First-principles data

| Crystal | Space group | Case | Theory | Remark | E_vac − E_F [eV] |
|---|---|---|---|---|---|
| CaMg₂Cu₄(1 0 0) surface | I4/mmm, #139 | 9.9 Å thin film | HSE06 | - | 3.84 |
| WFeIr₂(1 0 0) surface | I4/mmm, #139 | 7.7 Å thin film | mBEEF | doubtful | 5.06 |
| Ni₂AgSn | - | (100) film, approximately 9 Å in thickness, {0001}-oriented in the parent hexagonal frame, bismuth in place of the outermost tin | HSE06 | - | 4.32 |
| Hf₂VS₆ | R3̄, #148 | sheet, thickness of 2 layers | rVV10 | - | 6.06 |
| Pd4Te | P-421c | (001) surface, 11.5 Å film | PBEsol | - | 4.75 |
| Rh2CuAl8 | C2/m | (010) surface, 6.8 Å film | r2SCAN | - | 4.41 |
| Nb₂CN(1 0 0) surface | Imm2, #44 | 4.5 Å thin film | r2SCAN | - | 3.94 |
| Sr2In3Bi2 | C2/m | (100) surface, 11.2 Å film | LDA | - | 3.63 |
| Rh₃Ni₄(0 0 1) surface | I4/mmm, #139 | 12.2 Å thin film | LDA | doubtful | 5.37 |
| HfS(1 1 0) surface | I4₁md, #109 | 11.9 Å thin film | PBEsol | - | 2.97 |
| LaInO(1 0 0) surface | P4/nmm, #129 | 10.1 Å thin film | HSE06 | doubtful | 2.21 |
| CaSb(101̄0) surface | P6₃/mmc, #194 | 16.4 Å thin film | r2SCAN | doubtful | 2.96 |
| delafossite AgAlO2 | R-3m | (10-10) surface, 6.7 Å film | r2SCAN+rVV10 | - | 5.45 |
| RuCoNi(1 0 0) surface | C2/m, #12 | 5.2 Å thin film | SOGGA | doubtful | 4.56 |
| Ca₃Mg₂In₂ | - | (001) film, ca. 10 Å thick, in the ordered crystal's own setting, outermost Ca sites occupied by Sr | HSEsol | - | 2.31 |
| HfTiNbN₃(112̄0) surface | P3m1, #156 | 9.3 Å thin film | PBEsol | - | 3.28 |
| Ir₅RhAl₆(0 1 0) surface | Cmmm, #65 | 19.0 Å thin film | r2SCAN | - | 5.09 |
| TiTa₂Ru₄Al(1 1 0) surface | P4/mmm, #123 | 10.9 Å thin film | PBEsol | - | 4.63 |
| Au₃Ag(0001) surface | P6₃/mmc, #194 | 4.8 Å thin film | HSE06 | doubtful | 5.19 |
| MnCuGa(112̄0) surface | P6̄m2, #187 | 6.1 Å thin film | PBEsol+SOC | - | 4.63 |
| Ba₂SrIn(1 0 0) surface | I4̄, #82 | 14.1 Å thin film | rev-vdW-DF2 | - | 2.41 |
| Rh4Pt5 | I4/mmm | (100) surface, 8.2 Å film | HSE06 | - | 4.65 |
| MgTiAu₄(1 1 0) surface | P4/mmm, #123 | 9.6 Å thin film | HSE06 | - | 4.46 |
| HgP₂(112̄0) surface | Cm, #8 | 8.3 Å thin film | PBEsol | doubtful | 4.72 |